DFT results

compound  symmetry  case  theory  remark  result
Pd5NiGe3  Amm2  biaxially strained by -1.6% in the (001) plane  r²SCAN  -  density of states N(E) averaged over approximately EF ± 0.2 eV 0.225 states/eV per atom; ΔE vs. the undeformed cell 4.277 meV per atom; average in-plane stress (tensile positive) -2.908 GPa
NbZr2N3  P-3m1  on the lattice of HfZr2N3  GGA-PBE  -  density of states N(E) averaged over approximately EF ± 0.2 eV 0.390 states/eV per atom
In2AlAsSb2  P3m1  biaxially strained by +1.6% in the (0001) plane  GGA-PBEsol  doubtful  density of states N(E) averaged over approximately EF ± 0.2 eV 0.048 states/eV per atom
Ag6InSn  P4/mmm  -  GGA-PBEsol  -  density of states N(E) averaged over approximately EF ± 0.2 eV 0.259 states/eV per atom
TiVGe2  Pmm2  -  revPBE  -  density of states N(E) averaged over approximately EF ± 0.2 eV 0.665 states/eV per atom; average band velocity magnitude at EF 3.939 10⁵ m/s
Ag7In3  P3m1  biaxially strained by -2.25% in the (0001) plane  r2SCAN+rVV10  -  density of states N(E) averaged over approximately EF ± 0.2 eV 0.304 states/eV per atom
CuCoNiAl3  P3m1  -  GGA-PBE  -  density of states N(E) averaged over approximately EF ± 0.2 eV 0.420 states/eV per atom
HfTiGe2Si2  F222  -2.4% biaxial strain in the (001) plane  GGA-PBEsol  -  density of states N(E) averaged over approximately EF ± 0.2 eV 0.346 states/eV per atom; ΔE vs. the undeformed cell 17.49 meV per atom; average in-plane stress (tensile positive) -8.184 GPa
V3SSe2Te3  -  freestanding sheet, constrained to the Pt3SSe2Te3 lattice  DFT-LDA  doubtful  density of states N(E) averaged over approximately EF ± 0.2 eV 1.098 states/eV per atom
Ga3NPAs  P3m1  -  RPBE  -  density of states N(E) averaged over approximately EF ± 0.2 eV 0.087 states/eV per atom
VSnS2Se2  -  freestanding sheet  WC  -  density of states N(E) averaged over approximately EF ± 0.2 eV 0.446 states/eV per atom
Hf2Ti3N5  R-3m  biaxially strained by +2% in the (0001) plane  TPSS  -  density of states N(E) averaged over approximately EF ± 0.2 eV 0.402 states/eV per atom
Si7C  P-43m  -  GFN1-xTB (tight binding)  -  density of states N(E) averaged over approximately EF ± 0.2 eV 0.200 states/eV per atom; Hill-averaged shear modulus GH 52.25 GPa; VRH-averaged elastic modulus E 134.6 GPa; elastic stiffness constant C11 154.9 GPa; elastic stiffness constant C12 81.26 GPa; elastic stiffness constant C44 66.03 GPa
La2TiRuO6  P4/mmm  at 4 GPa  SCAN  -  density of states N(E) averaged over approximately EF ± 0.2 eV 0.252 states/eV per atom
PtNi3Pb2Si2  Pm  -  r²SCAN  -  density of states N(E) averaged over approximately EF ± 0.2 eV 0.349 states/eV per atom
VCo3N  Pm-3m  biaxially strained by +1.5% in the (001) plane  GGA-PBE  -  density of states N(E) averaged over approximately EF ± 0.2 eV 1.089 states/eV per atom; degree of spin polarisation around EF 37.38 %; largest atomic spin magnetic moment 1.223 μ_B; ΔE vs. the undeformed cell 6.148 meV per atom; average in-plane stress (tensile positive) 6.212 GPa
BVCSn  P3m1  -  revTPSS  -  density of states N(E) averaged over approximately EF ± 0.2 eV 0.537 states/eV per atom; average band velocity magnitude at EF 2.500 10⁵ m/s
ThSbS  P4/nmm  constrained to the ThSbSe lattice  r²SCAN  doubtful  density of states N(E) averaged over approximately EF ± 0.2 eV 0.424 states/eV per atom
ruthenium dioxide  P4_2/mnm  biaxially strained by +2.4% in the (001) plane  r²SCAN  -  density of states N(E) averaged over approximately EF ± 0.2 eV 0.584 states/eV per atom
CoAuGeSi  Pmn2_1  biaxially strained by -3.6% in the (010) plane  GGA-PBEsol  -  density of states N(E) averaged over approximately EF ± 0.2 eV 0.382 states/eV per atom; ΔE vs. the undeformed cell 23.71 meV per atom; average in-plane stress (tensile positive) -7.240 GPa
Sc2Te2Se  I-4m2  -  GGA-PBE  -  density of states N(E) averaged over approximately EF ± 0.2 eV 0.251 states/eV per atom
In2NSb  P3m1  -  GGA-PBE  -  density of states N(E) averaged over approximately EF ± 0.2 eV 0.375 states/eV per atom
NaCl-type silver fluoride  -  -  r2SCAN+rVV10  doubtful  density of states N(E) averaged over approximately EF ± 0.2 eV 0.103 states/eV per atom
HfMoN2  P-6m2  -  PW91+SOC  -  density of states N(E) averaged over approximately EF ± 0.2 eV 0.627 states/eV per atom; average band velocity magnitude at EF 2.828 10⁵ m/s
Mn2HgCd  Fm-3m  uniaxial [111] strain of +1.2%  DFT-LDA  -  density of states N(E) averaged over approximately EF ± 0.2 eV 0.551 states/eV per atom; average band velocity magnitude at EF 4.529 10⁵ m/s; largest atomic spin magnetic moment 4.117 μ_B
Pt2Ge  P6_3/mmc  at 1.5 GPa  revPBE  -  density of states N(E) averaged over approximately EF ± 0.2 eV 0.538 states/eV per atom
hexagonal tungsten carbide  -  +3.6% shear deformation between [1-100] and [11-20]  SCAN  -  density of states N(E) averaged over approximately EF ± 0.2 eV 0.133 states/eV per atom; ΔE vs. the undeformed cell 9.948 meV per atom; τ 8.706 GPa
VWCO  P3m1  -  GGA-PBE  -  density of states N(E) averaged over approximately EF ± 0.2 eV 0.897 states/eV per atom; average band velocity magnitude at EF 1.836 10⁵ m/s; elastic stiffness constant C11 273.3 GPa; elastic stiffness constant C12 161.7 GPa; elastic stiffness constant C13 186.3 GPa; elastic stiffness constant C33 503.8 GPa
Si  Pm-3m  -  GGA-PBE  -  density of states N(E) averaged over approximately EF ± 0.2 eV 0.435 states/eV per atom
Pt3NiSi4  Pm  biaxially strained by -2% in the (001) plane  GGA-PBEsol  -  density of states N(E) averaged over approximately EF ± 0.2 eV 0.291 states/eV per atom; ΔE vs. the undeformed cell 10.83 meV per atom; average in-plane stress (tensile positive) -6.184 GPa
WReS4  Cm  +3% biaxial strain in the (100) plane  r²SCAN  doubtful: the average over energy may be far from the value at the Fermi level itself, and can even change the other way  density of states N(E) averaged over approximately EF ± 0.2 eV 0.426 states/eV per atom
PbSi3  R3m  -  GGA-PBEsol  -  density of states N(E) averaged over approximately EF ± 0.2 eV 0.119 states/eV per atom